Calculated properties

- (101) surface of α-cristobalite SiO2 with 4.9 Q³ silanols/nm², band of the bend of OH bonded to Si (mixed with the Si-O stretch of OH bonded to Si; motion of the slab's own bonds; 4 modes per cell) at the reacting site before the step O-H* + RuCpEt(CO)2 → O-Ru(C5H5)(CO)2* + C2H6, 1.6 nm² supercell: r2SCAN+rVV10 proportion of the band due to the named motion 61 %